When a neutral In antisite on the N site (InN) (site 2 of 4) in Sc5In2N7 in C2/m (28-atom cell, from the pure elements) is calculated with DFT-PBEsol, the formation energy E_f is 9.82 eV.
When a neutral Mg vacancy in γ-MgH2 in Pbcn (24-atom cell) is calculated with DFT-HSE06, the calculated largest spacing between adjacent energy levels near the Fermi level is 4.070 eV and the calculated E_LUMO − E_HOMO is 4.070 eV.
We ran DFT-r2SCAN on the (11-20) surface of Al2NP in P3m1 (10.5 Å film) and found that its electron affinity (EA) is 3.78 eV.
We ran r²SCAN+rVV10 on Y substituting for Hf in HfO2 in P42/nmc (under +0.75% of biaxial strain in the (001) plane, 1 in 8) (remark: doubtful: it includes the strain energy of another functional's geometry) and found that its substitution energy is 2.52 eV.